Calculated properties

## clean (0001) surface of ruthenium, bis(ethylcyclopentadienyl)ruthenium adsorbed on a full inhibitor layer of benzotriazole (bound by benzotriazole → C6H5N3*; 1.9 per nm²), 1.57 nm² supercell
r2SCAN+rVV10 results
minimum interatomic distance between H of the adsorbed molecule and Ru of the substrate surface: 2.76 Å
precursor Ru height relative to the top of the undisturbed layer (highest heavy atom): 1.9 Å
net Bader charge of the adsorbed molecule: -0.02 e